We ran PBEsol + a wind-force scattering model on the vacancy-mediated Al self-diffusion jump in cubic RuAl (Pm3̄m) (jump vector (1, 0, 0) in fractional coordinates, jump length 2.98 Å) (remark: the same calculation in r2SCAN missed its lab check; not relaxed in its magnetic state; its sign is often wrong in transition metals) and found that its electromigration wind-force coefficient K, Z*_wind × ρ, with j parallel to the jump vector (negative = force in the direction of electron flow) is 103 μΩ·cm. When an Ir dopant on a Hf site (IrHf) in monoclinic HfO₂ (P2₁/c) (net magnetization 0 μB (q = -1), 1 μB (q = -2)) is calculated with HSE06 + one-dimensional multiphonon theory (remark: a lower electronic state was found; one charge is never the lowest (negative U); the carrier changes its orbital on the way; one vibration describes it poorly; the host also self-traps holes; from an extrapolated curve; other routes probably dominate; such values missed their lab check badly, and real capture can be far faster), the direct multiphonon hole capture cross-section at 300 K, charge state -2 is 7.6e-24 cm², the direct multiphonon hole capture cross-section at 150 K, charge state -2 is 1.6e-24 cm², the direct multiphonon hole capture cross-section at 450 K, charge state -2 is 4.7e-23 cm², the C_p (300 K, direct multiphonon capture, defect charge q = -2 before capture) is 5e-17 cm³/s and the E_a of the hole-capture cross-section σ_p(T) around 300 K (initial charge state q = -2) is 0.09 eV. We ran PBEsol ΔSCF on r2SCAN+rVV10 geometries on an O atom (in C9H10O3Ru; bonded to C and Ru) of reacted tricarbonyl(2,3-dimethylbutadiene)ruthenium (split into C8H10O2Ru (on Ru) and CO (on Ru)) on bare Ru(0001) (coverage 0.99 per nm²) (remark: not checked against measurements; other products may be lower) and found that its vacuum-referenced O 1s BE shift (WF of the adsorbate-free surface added) from O bound to C in Ru(DMBD)(CO)₃ vapor is -3.28 eV. We ran LAK ΔSCF on r2SCAN geometries on a Ga atom (with a share of the trapped electrons; neighbours O at 1.85, 1.87 and 1.90 Å; nearest metal In at 2.65 Å; 1.79 Å from the defect) at an O vacancy (charge 0; the missing O was bonded to 3 In and 1 Ga; nearest metals In at 1.7 Å, Ga at 1.8 Å, In at 2.4 Å, In at 2.6 Å and Zn at 3.3 Å) in a-InGaZnO₄ at a low density of 5.53 g/cm³ (remark: not checked against measurements; a learned potential made the glass) and found that its ΔE_B(Ga 2p) with respect to the pristine-film Ga average is -0.69 eV.